First-principles data

compound & space group & system & theory & remark & electron affinity [eV] & measured \\
\hline
InGa2Sb3 & Imm2, No. 44 & (010) facet, slab thickness = 20.2 Å & PBE+D3(BJ) & - & 4.19 & - \\
ordered W0.5Mo0.5O3 & Pm, No. 6 & isolated sheet, 1-layer slab & rev-vdW-DF2 & doubtful & 7.24 & - \\
PbGeO4 & - & film, in (010) orientation,, approximately 10 Å in thickness, {110}-oriented with respect to the parent tetragonal axes & DFT-PBE & - & 7.05 & - \\
InAl2AsSb2 & I-4m2, No. 119 & (100) facet, slab thickness = 8.6 Å & DFT (LDA) & - & 4.33 & - \\
Ga2AlSb3 & P3m1, No. 156 & (11-20) facet, slab thickness = 4.4 Å & HSE06@PBE & - & 3.59 & - \\
wurtzite CdTe & - & (10-10) facet, slab thickness = 4.0 Å & DFT-PBE & - & 3.65 & CdTe (F-43m): electron affinity = 4.28 eV (p-type) \\
ordered AlAs0.25Sb0.75 & Cm, No. 8 & (010) facet, slab thickness = 4.3 Å & TPSS & - & 3.69 & - \\
zinc-blende MgSe & - & (110) facet, slab thickness = 6.3 Å & rSCAN & - & 3.09 & - \\